Calculated properties

Co6 Ir1 Pt5 [Cmmm, #65] / HSE06 / net magnetization 1.27 Bohr magnetons per atom
FeRuCo16 [C2/m] / HSE06 / net magnetization 1.91 Bohr magnetons per atom